DFT results

We ran MACE-MPA-0+D3(BJ) (machine-learned potential) on arsenic pentachloride in P63/mmc, no. 194 (remark: without LO-TO splitting) and found that its highest-frequency Γ mode without LO–TO splitting is 363 1/cm.
When Sc4GeAsTe2 in P2/m, no. 10 is calculated with DFT (PBEsol) (remark: without LO-TO splitting), the highest-frequency Γ mode without LO–TO splitting is 253 1/cm.